DFT results

Compound  Symmetry  System  Theory  Remark  Result
SnPtS3Te  P3m1, No. 156  -  DFT (LDA)  -  mean density of states in a window of roughly ±0.2 eV centred on E_F 0.354 states/eV per atom
Zr2IrSi2  Immm, No. 71  -  DFT (r2SCAN)  doubtful: the average over energy may be far from the value at the Fermi level itself, and can even change the other way  mean density of states in a window of roughly ±0.2 eV centred on E_F 0.521 states/eV per atom
UBiTe  P4/nmm, No. 129  +3% (001) biaxial strain, out-of-plane dimension fixed  rVV10  -  mean density of states in a window of roughly ±0.2 eV centred on E_F 1.484 states/eV per atom; near-E_F spin polarization 85.79 %; largest local spin magnetic moment μ_spin 2.630 Bohr magnetons; E_strain 24.73 meV per atom; direction-averaged in-plane stress σ_ip (positive for tension) 3.859 GPa
ZnInAsTe  R3m, No. 160  -  hybrid DFT (HSE06)  doubtful: it includes the strain energy of another functional's geometry  E_f -0.5 eV atom⁻¹
TaTiCo6  Pmm2  -2% biaxial strain in the (001) plane  PET-OMat-S (machine-learned potential)  -  volume per atom 12 Å3/atom
GeBi2Se2Te2  R-3m, No. 166  -  DFT (r2SCAN)  -  volume per atom 29 Å3/atom
MnCuSi2  P21, No. 4  -  DFT-PBEsol  -  E_f -0.3 eV atom⁻¹
W2Re2S5Te3  P3m1  -  rev-vdW-DF2  -  volume per atom 20 Å3/atom
VRhCoIr  Pmmm, No. 47  -0.8% (001) biaxial strain  PET-OMat-S (machine-learned potential)  -  E_strain 2.218 meV per atom; direction-averaged in-plane stress σ_ip (positive for tension) -3.520 GPa
TiPd2Au4  C2/m, No. 12  -  EAM (force field)  -  bulk modulus K 157 GPa
C5H9F4Hg2NO2  P1, No. 1  -  GAM  -  m_e* 1.29 m_0
Hf2CoN2  I4/mmm, No. 139  -  PBEsol+SOC  -  theoretical E_gap 0.0 eV
Cs2AuAs  Cmcm, No. 63  cell parameters taken from Cs2AuSb  hybrid DFT (HSE06)  -  theoretical E_gap 1.2 eV
Sn4P5  C2/m, No. 12  -  MS-B86bl  -  mean density of states in a window of roughly ±0.2 eV centred on E_F 0.392 states/eV per atom
Ni7Cu2  P-31m  at 8 GPa  MEAM (force field)  -  volume per atom 11 Å3/atom
Hf2C  P-3m1, No. 164  -  DFT-PBEsol  -  bulk modulus K 142 GPa
PdAuIn  I4mm, No. 107  -  hybrid DFT (HSE06)  doubtful: it includes the strain energy of another functional's geometry  E_f -0.4 eV atom⁻¹
Zr2PdSi2  C2/m, No. 12  -  SevenNet-0 (machine-learned potential)  without LO-TO splitting  highest-frequency Γ mode without LO–TO splitting 418 cm⁻¹
WGe2  Pnma  -  DFT (r2SCAN)  -  mean density of states in a window of roughly ±0.4 eV centred on E_F 0.123 states/eV per atom
CB4Cl6O  R3m, No. 160  -  DFT (r2SCAN)  doubtful: the result may have an error that comes from the set-up or the analysis  m_e* 2.79 m_0
NaCaScF6  P3, No. 143  cell parameters taken from NaCaYF6  HSE06+BSE  -  lowest direct exciton binding energy 2.463 eV; E_opt (first bright exciton) 6.309 eV; refractive index at 589 nm including excitonic effects 1.611
CO2  Pnma, No. 62  -  MVS  -  m_e* 0.76 m_0
MgTaRuPt  F-43m, No. 216  -  DFT (r2SCAN)  -  theoretical E_gap 0.0 eV
CaSiF6  R-3, No. 148  -1% [0001] uniaxial strain  hybrid DFT (HSE06)  -  onset of the high-absorption region (α ≥ 10/μm) 10.99 eV; reflectance at 589 nm 1.689 %; n(589 nm) 1.299; imaginary part of the refractive index at 589 nm 0.000; n(193 nm) 1.335; imaginary part of the refractive index at 193 nm 0.000
Co2Ag3Al3  P4/mmm, No. 123  under 2.5 GPa  DFT-PBEsol  -  mean density of states in a window of roughly ±0.2 eV centred on E_F 0.472 states/eV per atom; near-E_F spin polarization 3.68 %; largest local spin magnetic moment μ_spin 0.471 Bohr magnetons; magnetocrystalline anisotropy K per atom (K > 0 for an easy axis) -0.003 meV per atom; MAE density (easy axis if positive) -0.036 MJ/m³; orbital magnetic moment of the most magnetic element 0.023 Bohr magnetons
ZrSe2O6  P-3m1, No. 164  -1.5% (0001) biaxial strain  r²SCAN+D3(BJ)  -  hole conductivity effective mass (directional harmonic mean) 2.082 m_0; E_strain 4.321 meV per atom; direction-averaged in-plane stress σ_ip (positive for tension) -2.817 GPa
HfPt2Se3Te3  P3m1, No. 156  -  optB88-vdW  -  E_f -0.5 eV atom⁻¹
IrCoCu2Al6  P3m1, No. 156  -  PBEsol+DMFT  -  theoretical E_gap 0.0 eV
Ni2SbAsO8  Imm2  -  DFT-PBEsol  -  mean density of states in a window of roughly ±0.4 eV centred on E_F 0.267 states/eV per atom; near-E_F spin polarization 2.57 %; largest local spin magnetic moment μ_spin 0.815 Bohr magnetons
CsRbCa2Sb2  P4mm, No. 99  cell parameters taken from CsRbCa2Bi2  hybrid DFT (HSE06)  -  m_e* 0.22 m_0
In2S2Te  Immm  on the lattice of Sc2S2Te  DFT (LDA)  -  mean density of states in a window of roughly ±0.2 eV centred on E_F 0.259 states/eV per atom
Heusler FeCo2Ga  -  -  r²SCAN+SOC  -  mean density of states in a window of roughly ±0.2 eV centred on E_F 0.410 states/eV per atom; largest local spin magnetic moment μ_spin 2.916 Bohr magnetons; maximum absolute m_orb over all atomic sites 0.041 Bohr magnetons